crystal, symmetry, system, method, remark, result
zinc(II) oxide (ZnO), -, "substitutional lithium on the zinc site adjacent to substitutional nitrogen on the oxygen site (LiZn–NO), charge -1, spin 1/2, about C3v symmetry, nucleus: O with 1 Li at 1.92 Å and 3 Zn at 1.93 to 1.94 Å, 3.35 Å from the atom with the most spin, mean of 3 alike", DFT-HSE06, -, isotropic ¹⁷O hyperfine constant A_iso -1.59 MHz; ¹⁷O dipolar hyperfine coupling T (A∥ = a_iso + 2T) -1.17 MHz; nuclear quadrupole coupling constant of ¹⁷O 2.80 MHz; EFG asymmetry (V_xx − V_yy)/V_zz 0.05; net spin within the atom's Voronoi cell 0.005 electrons; atomic p spin population ρ_p (PAW sphere) 0.005 electrons
monoclinic hafnium dioxide, P2₁/c, "substitutional vanadium on the hafnium site, charge +2, spin 1/2, about C1 symmetry, nucleus: O with 3 Hf at 2.05 to 2.14 Å, 2.55 Å from the atom with the most spin", PBEsol on HSE06 geometries, "a lower, rearranged state exists", isotropic ¹⁷O hyperfine constant A_iso -12.3 MHz; ¹⁷O dipolar hyperfine coupling T (A∥ = a_iso + 2T) -24.7 MHz; nuclear quadrupole coupling constant of ¹⁷O -1.90 MHz; net spin within the atom's Voronoi cell 0.159 electrons
tetragonal strontium titanium oxide, I4/mcm, "substitutional rhodium on the titanium site (RhTi), charge 0, spin 1/2, about C1 symmetry, nucleus: O with 1 Rh at 1.93 Å, 1 Ti at 2.02 Å and 3 Sr at 2.65 to 2.75 Å, 1.93 Å from the atom with the most spin", DD-PBE0 on HSE06 geometries, some of the distortion may be the host's own, isotropic ¹⁷O hyperfine constant A_iso -6.52 MHz; ¹⁷O dipolar hyperfine coupling T (A∥ = a_iso + 2T) -17.9 MHz; nuclear quadrupole coupling constant of ¹⁷O -5.33 MHz; net spin within the atom's Voronoi cell 0.109 electrons
ordered Hf₀.₅Zr₀.₅O₂, Pc, "substitutional lanthanum on the zirconium site adjacent to a missing oxygen atom (LaZr–VO), polar orthorhombic phase, Hf and Zr in alternate (001) planes, charge 0, spin 1/2, on the O site with 1 Hf and 2 Zr at a mean 2.11 Å, about C1 symmetry, nucleus: O with 2 Zr at 2.13 to 2.27 Å and 2 Hf at 2.14 to 2.17 Å, 2.17 Å from the atom with the most spin", DD-PBE0 on HSE06 geometries, -, isotropic ¹⁷O hyperfine constant A_iso -9.71 MHz; ¹⁷O dipolar hyperfine coupling T (A∥ = a_iso + 2T) -1.07 MHz; nuclear quadrupole coupling constant of ¹⁷O -1.49 MHz; net spin within the atom's Voronoi cell 0.008 electrons